At the hybrid DFT (HSE06) level, CuCd2InS4 [I-42m] shows a theoretical smallest direct band-gap energy E_g,dir of 1.47 eV and a theoretical SOC-corrected band gap of 1.46 eV. According to hybrid DFT (HSE06), Li₅Cd₂N₃ [R3̄m] has a theoretical smallest direct band-gap energy E_g,dir of 0.89 eV and a theoretical SOC-corrected band gap of 0.63 eV. At the hybrid DFT (HSE06) level, Ba₉Sc₂Hf₆O₂₃F₂ [I4̄m2] shows a theoretical smallest direct band-gap energy E_g,dir of 5.27 eV. According to hybrid DFT (HSE06), Zn5I2O12 [R3] has a theoretical smallest direct band-gap energy E_g,dir of 2.68 eV and a theoretical SOC-corrected band gap of 2.60 eV.